DFT results

| Crystal | Case | Functional | Remark | log10[k_des,mol (s⁻¹)] at 250 °C |
|---|---|---|---|---|
| a-SiO2 with a surface OH coverage of 4.1 per nm² | MoO2Br2 adsorbed on a full inhibitor layer of bis(dimethylamino)dimethylsilane (bound by SiMe2(NMe2)2 + H* → SiC4H12N* + C2H7N; 2.1 per nm²), less one molecule per cell,, 1.45 nm² cell | transition-state theory on rev-vdW-DF2//r²SCAN+rVV10 | not checked against measurements; one patch of a glass that a learned potential made; the reference layer relaxed to a lower form; the slab has a lower form; with estimated vibrations | 12.0 |